Compound & Symmetry & Case & Method & Result \\
\hline
ordered GeS₀.₄Te₀.₆ & I4/mmm, No. 139 & - & PET-MAD-S 1.6 (machine-learned potential) & lowest ω_opt(Γ) (< 0 if imaginary) -148.0 cm⁻¹ \\
CoNiSi4 & R-3m & -1.5% uniaxial strain along [0001] & DFT (PBEsol) & volume 12.6 Å^3/atom \\